First-principles data

- monoclinic HfO2 (P21/c), aluminum atom occupying a hafnium lattice site adjacent to a nitrogen atom occupying an oxygen lattice site, charge +2, on the O site with 3 Hf at 2.04 to 2.14 Å, atom: Al with 4 O at 1.82 to 1.90 Å and 1 N at 1.89 Å, part of the defect: PBEsol ΔSCF on r²SCAN geometries (remark: such values missed their lab check, which had only other elements) ΔEB(Al 2p) relative to Al_Hf (q = -1) 0.07 eV
- B-Ta2O5 (C2/c), yttrium atom occupying a tantalum lattice site: HSE06 (remark: a charge may not be stable) emission linewidth at 300 K for electron capture by the -1 charge state 0.79 eV
- amorphous InGaZnO4 of low density (5.53 g/cm³), O atom (bonded to 1 In and 2 Ga; 3.13 Å from the defect) at an O vacancy (charge 0; the missing O was bonded to 4 In; nearest metals In at 2.0 Å, In at 2.1 Å, In at 2.5 Å, In at 2.5 Å and Ga at 3.5 Å): r²SCAN (remark: such values missed their lab check; a learned potential made the glass) C_Q (e²qQ/h) of ¹⁷O 6.07 MHz, EFG asymmetry parameter η 0.20
- gas-phase oxidative-addition pathway from Ru(CH2CHCHCH2)(CO)2 + SiH4 to RuH(CH2CHCHCH2)(SiH3)(CO)2: CCSD(T)//ωB97X-D3(BJ) (remark: the same calculation in ωB97M-V missed its lab check on transition metals' reaction enthalpies; the bond is only partly broken in the product) ΔH_rxn at 298 K -113.7 kJ/mol